* (010)-oriented Sr2PdO4 surface (Pbam), 9.8 Å film: DFT-r2SCAN computed E_g 0.95 eV